Within HSE06, a regular Si-Ge bond near the interface of SiO2 on Ge(001) (0.2 Å into the amorphous SiO2 from interface 2, total charge 0, reaction: Si-Ge + HF → Si-F + H-Ge) (remark: one path at one site in one model; an end point may not be fully relaxed; the path dips below its start; not checked against measurements) is found to have a reaction energy (final less initial state) of -0.30 eV.

vacant O site near the boundary between non-crystalline ZrO2 and non-crystalline Al2O3 (5.4 Å into the amorphous ZrO2 from interface 1, total charge 0, reaction: the O vacancy + H2 → 2 H on its cations) was studied in HSE06 (remark: one path at one site in one model; the start was held apart, and is no minimum; the H2 is bound to the site; not checked against measurements), where its reaction energy (final less initial state) equals -1.63 eV.

Within HSE06, an interfacial Si dangling bond with two Si and one Ge neighbours at HfO2/SiO2 on Si0.75Ge0.25(001) coherently strained to Si (0.4 Å into the Si0.75Ge0.25 from interface 1, the upper (001) face of Si0.75Ge0.25 against SiO2, total charge 0, reaction: Si-H + H′2 → Si-H′ + HH′) (remark: one path at one site in one model; this method missed its lab check) is found to have a reaction energy (final less initial state) of 0.35 eV.

an As dangling bond (backed by one Al, one Ga and one In) near the interface of Al2O3 on As-terminated In0.5Ga0.5As(001) (1.0 Å into the In0.5Ga0.5As from interface 2, the lower As-terminated (001) face of In0.5Ga0.5As against Al2O3, total charge 0, reaction: As• + H2O → As-OH + H) was studied in r²SCAN+rVV10 (remark: one path at one site in one model; the released atom ends up bonded, not free; an end point may not be fully relaxed; the path dips below its start; not checked against measurements), where its reaction energy (final less initial state) equals 0.91 eV.